Calculated properties

tetragonal (P42/nmc) Hf0.5Zr0.5O2 with Mg on 3.12% of the cation sites and compensating vacancies on 1.56% of the O sites, clamped to the polar phase's (111) plane at -1% biaxial strain, in its own lowest orientation, one quasi-random Zr16Hf15MgO63 cell | r2SCAN+rVV10 (remark: not checked against measurements; the tetragonal cell is distorted, and is tetragonal only on average) | shortest edge of the pseudocubic cell 5.076 Å | middle edge of the pseudocubic cell 5.083 Å | longest edge of the pseudocubic cell 5.160 Å
scandium trialuminide (Al₃Sc) in Pm3̄m, cubic, Nb substitutional on Al (Nb(Al)) | DFT (r2SCAN) (remark: not checked against measurements) | solution energy (against bulk Nb and bulk Al) 0.98 eV
a-InGaZnO₄ obtained at a quenching rate of 3 K ps⁻¹, Ga atom (bonded to 4 O; 3.10 Å from the defect) at an O vacancy holding one H (charge +1; as H on metal; the missing O was bonded to 1 In, 1 Ga and 2 Zn; nearest metals Zn at 1.8 Å, In at 2.2 Å, Zn at 2.3 Å, Zn at 3.0 Å and Ga at 3.1 Å) | DFT (r2SCAN) (remark: not checked against measurements; a learned potential made the glass; without the cell's charged background, about 0.2 eV higher per unit of positive charge; with the core hole its sign may differ) | initial-state Ga 1s binding-energy shift (relative to its element's mean in the defect-free film) -0.05 eV | initial-state Ga 1s binding-energy shift (relative to the same atom without the defect) -0.21 eV
amorphous In-Ga-Zn oxide (In:Ga:Zn = 4:2:3), In atom (neighbours O at 2.05, 2.13, 2.14 and 2.34 Å; H at 1.77 Å; nearest metal Ga at 3.16 Å; 1.77 Å from the defect) at an O vacancy holding two H (charge 0; as two H on metals; the missing O was bonded to 3 In; nearest metals In at 2.0 Å, In at 2.2 Å, In at 2.3 Å, Ga at 3.0 Å and Zn at 3.1 Å) | r2SCAN ΔSCF (remark: not checked against measurements; a learned potential made the glass) | core-level In 3d binding-energy shift (relative to its element's mean in the defect-free film) 0.09 eV